Calculated properties

We ran rev-vdW-DF2 on the decomposition of molecularly adsorbed CO to surface-bound C and O on the ruthenium (10-15) face with a pre-existing O adlayer of 14.8 atoms/nm² (1.35 nm² cell) (remark: this method missed its lab check on clean surfaces' barriers; the surface itself rearranges; the layer rearranges into a higher form than its reference, and a lower one may exist; the barrier may be too high, as the path starts above the reactants' lowest state; the search may have missed a lower arrangement of the layer) and found that its reverse activation barrier from the separately adsorbed products is 0.79 eV.
When Al(N(CH3)2)Cp adsorbed on Al-terminated Al3Ti(110) is calculated with r2SCAN+rVV10//rev-vdW-DF2 (remark: the same calculation in rev-vdW-DF2 missed its lab check), the E_f (vs. Al(s), CH4(g), NH3(g), H2(g)) is 6.22 eV.
We ran transition-state theory on ωB97M-V//r2SCAN+rVV10 on dicarbonyl(cyclopentadienyl)(ethyl)ruthenium adsorbed on a-Si3N4 slab terminated by NH2 (4.3 nm⁻²) and NH (4.3 nm⁻²) (1.16 nm² cell) (remark: not checked against measurements; one patch of a glass that a learned potential made; the slab has a lower form) and found that its Arrhenius activation energy for molecular desorption (250 °C) is 0.76 eV, its 150 °C rate constant for desorption as the intact molecule, as log10(k/s⁻¹) is 8.6, its 250 °C rate constant for desorption as the intact molecule, as log10(k/s⁻¹) is 10.4, its 350 °C rate constant for desorption as the intact molecule, as log10(k/s⁻¹) is 11.5 and its 450 °C rate constant for desorption as the intact molecule, as log10(k/s⁻¹) is 12.3.
When a vacuum-separated Hf0.5Zr0.5O2 (111) slab containing 8 cation planes and constructed from the non-centrosymmetric orthorhombic structure (space group Pca2_1) (polar axis c, Hf and Zr in alternate planes, with 4 × (O replaced by 2 F) on each face per 45 Å² cell) is calculated with one-shot HSE06 on r2SCAN+rVV10 orbitals and geometries (remark: not checked against measurements; the k-mesh can miss a band edge), the ionization energy at the positive polar face is 8.07 eV, the ionisation energy I of the surface with negative bound charge is 10.89 eV, the electron affinity χ of the positively poled surface is 3.88 eV, the electron affinity χ of the negatively poled surface is 6.69 eV and the calculated bandgap energy (counting any surface states) is 4.19 eV.